Q: What does r2SCAN+rVV10//rev-vdW-DF2 give for the surface reaction MoH(ads) → Mo(ads) + H(ads) on Mo(321) (remark: the same calculation in rev-vdW-DF2 missed its lab check)?
A: The activation barrier relative to the adsorbed reactant is 0.15 eV.

Task: estimate the optB88-vdW//rev-vdW-DF2 result for splitting of chemisorbed HCN into adsorbed CN and a hydrogen adatom on Si-terminated CoSi2(111) (remark: the same calculation in rev-vdW-DF2 missed its lab check).
Answer: activation barrier relative to the adsorbed reactant 1.20 eV and TS energy vs. gas-phase reactant -0.08 eV

Task: estimate the optB88-vdW//rev-vdW-DF2 result for C2H2(ads) → 2 CH(ads) on Ru(0001) with 3.9 preadsorbed O atoms per nm² (slab area 1.02 × 10⁻¹⁴ cm² per cell) (remark: the same calculation in rev-vdW-DF2 missed its lab check on clean surfaces' barriers).
Answer: activation barrier relative to the adsorbed reactant 0.87 eV, reverse barrier referenced to the products adsorbed separately 0.86 eV and E_TS(covered) − E_TS(clean), both relative to the gas phase 0.62 eV

Q: What does RPBE//rev-vdW-DF2 give for the reaction Al(Me-amd)(CH3)2* → Al(Me-amd)(CH3)* + CH3* on Al-terminated RuAl(100) (Me-amd: N,N'-dimethylacetamidinate)?
A: The activation barrier relative to the adsorbed reactant is 0.57 eV and the TS energy vs. gas-phase reactant is 0.61 eV.

Task: estimate the RPBE//rev-vdW-DF2 result for isomerization of the cyclic adsorbate cyclo[CCCH2CHCCCHCH2]* to ring-opened CCHCH2CCCH2CHC* on Ir(211).
Answer: activation barrier relative to the adsorbed reactant 0.93 eV

Q: What does optB88-vdW//rev-vdW-DF2 give for the reaction AlH2(N(CH3)2)* → AlH2* + N(CH3)2* on Al-terminated γ-TiAl(110) (remark: the same calculation in rev-vdW-DF2 missed its lab check)?
A: The activation barrier relative to the adsorbed reactant is 0.85 eV and the TS energy vs. gas-phase reactant is -1.40 eV.

Q: What does rev-vdW-DF2 give for the reaction NH* → H* + N* on Si/Ti-terminated C54-TiSi2(131) (axes a < b < c) (remark: this method missed its lab check)?
A: The activation barrier relative to the adsorbed reactant is 1.63 eV.

Q: What does r2SCAN+rVV10//rev-vdW-DF2 give for the reaction Al(CH3CH(CH2)CH3)I* → Al(CH3CH(CH2)CH3)* + I* on Al-terminated Al3Ti(110) (remark: the same calculation in rev-vdW-DF2 missed its lab check; the top lies below the separated reactants or products)?
A: The activation barrier relative to the adsorbed reactant is 0.10 eV.

Task: estimate the optB88-vdW//rev-vdW-DF2 result for the dissociation of adsorbed CH2NH into adsorbed CHNH and H on Mo/N-terminated β-Mo2N(001) (remark: the same calculation in rev-vdW-DF2 missed its lab check).
Answer: activation barrier relative to the adsorbed reactant 0.41 eV and TS energy vs. gas-phase reactant -2.03 eV

Task: estimate the optB88-vdW//rev-vdW-DF2 result for *AlH2Cl → *AlHCl + *H over W(110) (remark: the same calculation in rev-vdW-DF2 missed its lab check).
Answer: activation barrier relative to the adsorbed reactant 0.03 eV and TS energy vs. gas-phase reactant -3.22 eV

Q: What does RPBE//rev-vdW-DF2 give for the reaction Ti(N(CH3)2)2(NH)* → Ti(N(CH3)2)2* + NH* on N/Ti-terminated TiN(100)?
A: The activation barrier relative to the adsorbed reactant is 2.62 eV.

Task: estimate the r2SCAN+rVV10//rev-vdW-DF2 result for *CH3C(CH3)NC(CH3)(O)O → *CH3C(CH3)NC(CH3)O + *O over Cu(111) (remark: the same calculation in rev-vdW-DF2 missed its lab check).
Answer: activation barrier relative to the adsorbed reactant 0.33 eV

Task: estimate the RPBE//rev-vdW-DF2 result for loss of the cyclic C(CHCH3)CHCHCHCH ligand from adsorbed Co(cyclo-C(CHCH3)CHCHCHCH) to the Co(0001) surface, leaving Co*.
Answer: activation barrier relative to the adsorbed reactant 0.35 eV

Task: estimate the rev-vdW-DF2 result for splitting of chemisorbed SiF2I into adsorbed SiFI and a fluorine adatom on Si-terminated NbSi2(10-12) (remark: this method missed its lab check).
Answer: activation barrier relative to the adsorbed reactant 0.57 eV

Q: What does r2SCAN+rVV10//rev-vdW-DF2 give for the splitting of an AlF adsorbate into aluminum and fluorine adatoms on the Al3Ta(110) face terminated by its aluminum layer (remark: the same calculation in rev-vdW-DF2 missed its lab check)?
A: The activation barrier relative to the adsorbed reactant is 0.16 eV and the TS energy vs. gas-phase reactant is -1.49 eV.

Q: What does RPBE//rev-vdW-DF2 give for CH3CCHCCH2(ads) → CH2CCHCCH2(ads) + H(ads) on RhAl(110) with mixed Al/Rh termination?
A: The activation barrier relative to the adsorbed reactant is 0.47 eV.

Task: estimate the optB88-vdW//rev-vdW-DF2 result for CCHCHC* → 2 CHC* on Al/Ni-terminated NiAl(110) (remark: the same calculation in rev-vdW-DF2 missed its lab check).
Answer: activation barrier relative to the adsorbed reactant 1.47 eV

Task: estimate the RPBE//rev-vdW-DF2 result for *C2H5 → *CH3CH + *H over Ni(111).
Answer: activation barrier relative to the adsorbed reactant 0.48 eV

Q: What does optB88-vdW//rev-vdW-DF2 give for CH2CHCHCH_ads → CHCHCHCH_ads + H_ads on silicon-terminated tetragonal MoSi2(112) (remark: the same calculation in rev-vdW-DF2 missed its lab check; the surface itself rearranges)?
A: The activation barrier relative to the adsorbed reactant is 1.57 eV.

Q: What does rev-vdW-DF2 give for splitting of chemisorbed CHC into adsorbed C2 and a hydrogen adatom on Si-terminated TaSi2(10-12) (remark: this method missed its lab check)?
A: The activation barrier relative to the adsorbed reactant is 1.71 eV.

Task: estimate the r2SCAN+rVV10//rev-vdW-DF2 result for the reaction Rh(CH3C(O)CHC(CH2)O)(acac)* → Rh(acac)* + CH3C(O)CHC(CH2)O* on Si-terminated MnP-type RhSi(011) (axes b < a < c) (acac: acetylacetonate) (remark: the same calculation in rev-vdW-DF2 missed its lab check; the surface itself rearranges; the saddle is mainly another motion than the bond's breaking).
Answer: activation barrier relative to the adsorbed reactant 0.16 eV

Task: estimate the optB88-vdW//rev-vdW-DF2 result for the reaction Ru(CH3C(O)CC(CH3)O)* → Ru* + CH3C(O)CC(CH3)O* on Ru/Si-terminated CsCl-type RuSi(110) (remark: the same calculation in rev-vdW-DF2 missed its lab check; the saddle has no imaginary mode on a rigid slab).
Answer: activation barrier relative to the adsorbed reactant 0.36 eV

Task: estimate the RPBE//rev-vdW-DF2 result for the reaction HCN* → CN* + H* on Si-terminated ZrSi2(021) (axes c < a < b) (remark: the surface itself rearranges).
Answer: activation barrier relative to the adsorbed reactant 1.26 eV and TS energy vs. gas-phase reactant 0.31 eV

Q: What does RPBE//rev-vdW-DF2 give for splitting of chemisorbed SiBr2 into adsorbed SiBr and a bromine adatom on Si-terminated Mo3Si(110)?
A: The activation barrier relative to the adsorbed reactant is 0.29 eV and the TS energy vs. gas-phase reactant is -1.44 eV.